First-principles data

crystal & symmetry & case & method & remark & result \\
\hline
InB3N4 & Amm2 & - & HSE06 & - & calculated band gap 1.82 eV \\
CoCuBi & F-43m & - & PET-OMat-S (machine-learned potential) & doubtful: the cell is unstable against strain in DFT & elastic constant C11 76.72 GPa; elastic constant C12 97.79 GPa; elastic constant C44 -3.09 GPa \\
C18H18Br2N2O2 & P-1 & 1 GPa & mTASK & - & electron effective mass 2.77 electron masses \\
C14H4Te12 & P21 & - & DD-r2SCANH & - & calculated smallest direct gap 1.569 eV \\
Al5Sb3Te3 & Pmm2 & under biaxial strain of +1.5% in the (001) plane, other dimensions fixed & TASK & - & calculated band gap 1.93 eV \\
Cs2NaFeI6 & P-3m1 & - & LAK & - & magnetic moment 0.50 μB per atom \\
CsKInBi & R3m & 2 GPa & HSE06 & - & volume 39.4 Å³ per atom \\
C10H8I2N2Pt & C2/c & 0.5 GPa & r2SCAN+D3(BJ)-ATM & - & calculated band gap 1.78 eV \\
K3CeAs2S8 & P21/c & - & HSEsol & - & magnetic moment 0.07 μB per atom \\
ZrNbSi2P2 & P4mm & - & PET-OMAD-S (machine-learned potential) & without LO-TO splitting & highest zone-center phonon 411 cm⁻¹ \\
Na2LiAg3C6 & R32 & - & PET-OMat-S+D3(BJ) (machine-learned potential) & - & volume 19.3 Å³ per atom \\
RbKSc2As2O & I4mm & - & PBEsol & - & volume 23.4 Å³ per atom \\
FeAg2 & Pnma & with the lattice vectors of FePd2 & PBEsol & - & mean distance to the nearest neighbour 2.542 Å; mean distance from the Ag site to its 12 nearest neighbours 2.701 Å \\
GdCoIn5 & P4/mmm & - & PBEsol & - & lowest optical phonon at the zone centre (negative if imaginary) 70.28 cm⁻¹ \\
PdGeS & Pca21 & - & r2SCAN & - & volume 17.3 Å³ per atom \\
AgBiTe2 & R-3m & started as P-3m1 & HSE06 & doubtful: it includes the strain energy of another functional's geometry & energy relative to the R-3m structure -5.73 meV/atom \\
CaSbNO2 & I4/mcm & - & LAK & - & electron effective mass 0.26 electron masses \\
La2YIn3S6 & C2/m & (010) in-plane biaxial strain of +0.75% & PBEsol & - & volume 26.8 Å³ per atom \\
Zr4FeCu3 & P4/mmm & - & PBEsol+SOC & - & density of states within about 0.2 eV of the Fermi level 1.138 states/eV per atom; largest spin moment on one atom 1.042 μB; largest orbital moment on one atom, in size 0.028 μB \\
AlAs & Cmcm & - & PBEsol & doubtful & mean Fermi velocity 5.825 10⁵ m/s \\
CdBr2 & - & sheet, uniaxially strained in-plane by -1%, normal to a shortest lattice vector & MACE-MPA-0+D3(BJ) (machine-learned potential) & - & lowest optical phonon at the zone centre (negative if imaginary) 63.36 cm⁻¹ \\
Ge5Si3 & P-4m2 & - & r2SCAN & - & elastic Debye temperature 444.4 K \\
C5H5BO4 & P21/c & (001) in-plane biaxial strain of -1.2% & vdW-DF & - & electron effective mass 5.60 electron masses \\
In12C2P3N & P1 & (001) in-plane biaxial strain of +2.4% & HSE03 & - & density of states within about 0.4 eV of the Fermi level 0.233 states/eV per atom \\